Calculated properties

compound & symmetry & system & functional & remark & result \\
\hline
PdAgCuBi & P3m1 & on the lattice of PdAgCuIn & LAK & doubtful & ⟨v$_{F}$⟩ 8.724 10⁵ m/s \\
rock-salt ZrN & Fm-3m & +1.6% biaxial strain in the (001) plane & PBEsol & - & frequency of the lowest Γ-point optical mode (negative values denote imaginary frequencies) 456.2 1/cm \\
SbSnTe$_{4}$Y & - & atomically thin sheet & PBEsol+SOC & doubtful & conduction band minimum below the vacuum level 5.5 eV \\
tetragonal ordered Hf$_{0.5}$Zr$_{0.5}$C & P4/mmm, tetragonal & ε_[100] = -4.5%, uniaxial & LDA & without LO-TO splitting & ω$_{max}$(Γ) 571 1/cm \\
cubic HgMgNaNd & F$\bar{4}$3m, cubic & ε_[001] = -1%, uniaxial & PBEsol & not the ground state & calculated density 6.253 g/cc; average nearest-neighbor distance 3.234 Å; minimum first-shell distance around Nd 3.234 Å; longest center-to-vertex distance in the Nd coordination polyhedron 3.234 Å; mean ε$_{trans}$ 0.382 % \\
orthorhombic Cd$_{3}$S$_{5}$SeZn$_{3}$ & Pmm2, orthorhombic & at 8 GPa & PBEsol & - & longest center-to-vertex distance in the Se coordination polyhedron 2.613 Å; volume change -7.428 % \\
hexagonal AlS & P6$_{3}$mc, hexagonal & keeping the GaS lattice & r2SCAN+D3(BJ)-ATM & - & frequency of the lowest Γ-point optical mode (negative values denote imaginary frequencies) 20.25 1/cm; ⟨ε$_{∞}$⟩ 5.391; polarization-averaged long-wavelength refractive index 2.322; refractive index difference n$_{e}$ − n$_{o}$ -0.297 \\
orthorhombic GeO & Cmc2$_{1}$, orthorhombic & - & GLLB-SC & - & hole effective mass (harmonic mean over directions) 1.188 mₑ \\